| Crystal | Symmetry | Case | Theory | Lowest optical phonon frequency at Γ (imaginary shown as negative) [cm-1] |
|---|---|---|---|---|
| ordered CdS₀.₂Te₀.₈ | R3m | -0.8% uniaxial strain along [1-100] | DFT-HSE06 | 22.32 |